HfAs₂O₇ [P2₁2₁2₁, no. 19] / DFT-r2SCAN / crystallographic density Dx 4.47 g/cm^3 / energy relative to competing phases 32 meV/atom / atomization energy per atom 5.24 eV atom⁻¹
PrGaO₃ [Pnma, no. 62] / DFT-r2SCAN / ΔHf -2.90 eV atom⁻¹
La₇SbO₁₂ [R3̄, no. 148] / r2SCAN+rVV10 / total magnetic moment per atom 0.00 μB/atom
ordered Ga₀.₅Al₀.₅Sb [I4̄2d, no. 122] / r2SCAN+rVV10 / crystallographic density Dx 4.90 g/cm^3 / energy relative to competing phases 3 meV/atom / atomization energy per atom 3.31 eV atom⁻¹
WTeF4 [I4mm] / r2SCAN+rVV10 / crystallographic density Dx 5.07 g/cm^3 / energy relative to competing phases 159 meV/atom / atomization energy per atom 4.50 eV atom⁻¹
LiScPt2 [Fm-3m] / DFT-r2SCAN / ΔHf -1.02 eV atom⁻¹
BeB₆C [C2/m, no. 12] / DFT-r2SCAN / crystallographic density Dx 2.53 g/cm^3 / energy relative to competing phases -39 meV/atom / atomization energy per atom 6.26 eV atom⁻¹
face-centered cubic La / r2SCAN+rVV10, with faces that a learned potential relaxed and DFT didn't / 5 nm particle formation energy from slabs optimized with a machine learning potential rather than DFT 0.269 eV atom⁻¹